Calculated properties

Calculations on H_i in orthorhombic intermetallic Ni2Pd4Pt3 [Cmmm] with r²SCAN yield an interstitial hydrogen binding energy of 0.07 eV, a ΔV_rel(H_i) of 3.7 Å^3, a change in total magnetic moment of the cell on adding one H atom of -0.63 μ_B and a net magnetic moment reduction caused by one added H atom of 0.63 μ_B.
With r2SCAN+rVV10, we obtain for cubic calcium magnesium sulfide Ca3MgS4 [Pm-3m] a V/N of 22 Å^3/atom.
With r²SCAN, we obtain for the (111) surface of Nb5Si3 [I4/mcm] a surface energy γ of 2.7 J m-2.
With r²SCAN, we obtain for NbVN3 [Cmcm] a V/N of 9 Å^3/atom.